First-principles data

Within r²SCAN+rVV10 shifted to the HSE06 gap, triclinic C8H22N8NiO10 (P-1, No. 2) is found to have an E_onset (direct absorption, α = 1/μm) of 6.90 eV, a theoretical E_onset − Eg of 0.83 eV, an E_onset (direct absorption, α = 10/μm) of 7.36 eV, a direct optical absorption coefficient α at λ = 589 nm of 0.00 per μm and an ideal PCE at 0.5 μm absorber thickness (direct transitions only) of 0.0 %.
Within r²SCAN shifted to the HSE06 gap, rhombohedral K2SnTe3O12 (R-3m, No. 166) is found to have an E_onset (direct absorption, α = 1/μm) of 3.81 eV, a theoretical E_onset − Eg of 0.94 eV, an E_onset (direct absorption, α = 10/μm) of 4.68 eV, a direct optical absorption coefficient α at λ = 589 nm of 0.00 per μm and an ideal PCE at 0.5 μm absorber thickness (direct transitions only) of 0.4 %.
Within r²SCAN shifted to the HSE06 gap, monoclinic rubidium tellurate (Rb2TeO4) (C2/m, No. 12) is found to have an E_onset (direct absorption, α = 1/μm) of 5.01 eV, a theoretical E_onset − Eg of 0.41 eV, an E_onset (direct absorption, α = 10/μm) of 5.41 eV, a direct optical absorption coefficient α at λ = 589 nm of 0.00 per μm and an ideal PCE at 0.5 μm absorber thickness (direct transitions only) of 0.0 %.
Within r²SCAN+rVV10 shifted to the HSE06 gap, monoclinic RbLiSrCl4 (P21/m, No. 11) is found to have an E_onset (direct absorption, α = 1/μm) of 6.74 eV, a theoretical E_onset − Eg of 0.32 eV, an E_onset (direct absorption, α = 10/μm) of 7.47 eV, a direct optical absorption coefficient α at λ = 589 nm of 0.00 per μm and an ideal PCE at 0.5 μm absorber thickness (direct transitions only) of 0.0 %.
Within r²SCAN+rVV10 shifted to the HSE06 gap, monoclinic Cs3Ce2DyS6 (C2/m, No. 12) (remark: 4f levels left out) is found to have an E_onset (direct absorption, α = 1/μm) of 2.94 eV, a theoretical E_onset − Eg of 0.15 eV, an E_onset (direct absorption, α = 10/μm) of 5.23 eV, a direct optical absorption coefficient α at λ = 589 nm of 0.00 per μm and an ideal PCE at 0.5 μm absorber thickness (direct transitions only) of 4.7 %.
tetragonal Cs3Cd2Br2Cl5 (I4/mmm, No. 139) was studied in r²SCAN+rVV10 shifted to the HSE06 gap, where its E_onset (direct absorption, α = 1/μm) equals 4.04 eV, its theoretical E_onset − Eg equals 0.44 eV, its E_onset (direct absorption, α = 10/μm) equals 5.70 eV, its direct optical absorption coefficient α at λ = 589 nm equals 0.00 per μm and its ideal PCE at 0.5 μm absorber thickness (direct transitions only) equals 0.0 %.
monoclinic Li6NiFe(CO3)2(PO4)2 (Pm, No. 6) was studied in r²SCAN+U shifted to the HSE06 gap, where its E_onset (direct absorption, α = 1/μm) equals 5.43 eV, its theoretical E_onset − Eg equals 1.97 eV, its E_onset (direct absorption, α = 10/μm) equals 5.69 eV, its direct optical absorption coefficient α at λ = 589 nm equals 0.00 per μm and its ideal PCE at 0.5 μm absorber thickness (direct transitions only) equals 0.0 %.
monoclinic CsTlAgCl3 (P21/m, No. 11) was studied in r²SCAN+rVV10 shifted to the HSE06 gap, where its E_onset (direct absorption, α = 1/μm) equals 4.24 eV, its theoretical E_onset − Eg equals 0.15 eV, its E_onset (direct absorption, α = 10/μm) equals 5.04 eV, its direct optical absorption coefficient α at λ = 589 nm equals 0.00 per μm and its ideal PCE at 0.5 μm absorber thickness (direct transitions only) equals 0.0 %.
monoclinic SrAs2O4 (C2/m, No. 12) was studied in r²SCAN+rVV10 shifted to the HSE06 gap, where its E_onset (direct absorption, α = 1/μm) equals 5.01 eV, its theoretical E_onset − Eg equals 0.06 eV, its E_onset (direct absorption, α = 10/μm) equals 5.05 eV, its direct optical absorption coefficient α at λ = 589 nm equals 0.00 per μm and its ideal PCE at 0.5 μm absorber thickness (direct transitions only) equals 0.0 %.
monoclinic TiSnO3 (P21/m, No. 11) was studied in r²SCAN+rVV10 shifted to the HSE06 gap, where its E_onset (direct absorption, α = 1/μm) equals 3.39 eV, its theoretical E_onset − Eg equals 0.31 eV, its E_onset (direct absorption, α = 10/μm) equals 3.76 eV, its direct optical absorption coefficient α at λ = 589 nm equals 0.00 per μm and its ideal PCE at 0.5 μm absorber thickness (direct transitions only) equals 1.8 %.
Within r²SCAN+U shifted to the HSE06 gap, monoclinic Mg2NiNb2O8 (C2/c, No. 15) is found to have an E_onset (direct absorption, α = 1/μm) of 4.89 eV, a theoretical E_onset − Eg of 0.37 eV, an E_onset (direct absorption, α = 10/μm) of 5.03 eV, a direct optical absorption coefficient α at λ = 589 nm of 0.00 per μm and an ideal PCE at 0.5 μm absorber thickness (direct transitions only) of 0.0 %.
Within r²SCAN+rVV10 shifted to the HSE06 gap, monoclinic rubidium hydrosulfide (RbSH) (P21/m, No. 11) is found to have an E_onset (direct absorption, α = 1/μm) of 4.36 eV, a theoretical E_onset − Eg of 0.04 eV, an E_onset (direct absorption, α = 10/μm) of 5.21 eV, a direct optical absorption coefficient α at λ = 589 nm of 0.00 per μm and an ideal PCE at 0.5 μm absorber thickness (direct transitions only) of 0.0 %.
Within r²SCAN+rVV10 shifted to the HSE06 gap, monoclinic C6H5Cl2NaO4S (P21/c, No. 14) is found to have an E_onset (direct absorption, α = 1/μm) of 4.79 eV, a theoretical E_onset − Eg of 0.00 eV, an E_onset (direct absorption, α = 10/μm) of 4.85 eV, a direct optical absorption coefficient α at λ = 589 nm of 0.00 per μm and an ideal PCE at 0.5 μm absorber thickness (direct transitions only) of 0.0 %.
Within r²SCAN+rVV10 shifted to the HSE06 gap, triclinic C20H26N4O6 (P-1, No. 2) is found to have an E_onset (direct absorption, α = 1/μm) of 4.57 eV, a theoretical E_onset − Eg of 0.25 eV, an E_onset (direct absorption, α = 10/μm) of 5.65 eV, a direct optical absorption coefficient α at λ = 589 nm of 0.00 per μm and an ideal PCE at 0.5 μm absorber thickness (direct transitions only) of 0.0 %.
Within r²SCAN shifted to the HSE06 gap, tetragonal K2SrGeO4 (I-4, No. 82) is found to have an E_onset (direct absorption, α = 1/μm) of 5.29 eV, a theoretical E_onset − Eg of 0.57 eV, an E_onset (direct absorption, α = 10/μm) of 5.85 eV, a direct optical absorption coefficient α at λ = 589 nm of 0.00 per μm and an ideal PCE at 0.5 μm absorber thickness (direct transitions only) of 0.0 %.
Within r²SCAN shifted to the HSE06 gap, monoclinic RbCO2F (P21/m, No. 11) is found to have an E_onset (direct absorption, α = 1/μm) of 8.16 eV, a theoretical E_onset − Eg of 1.16 eV, an E_onset (direct absorption, α = 10/μm) of 8.80 eV, a direct optical absorption coefficient α at λ = 589 nm of 0.00 per μm and an ideal PCE at 0.5 μm absorber thickness (direct transitions only) of 0.0 %.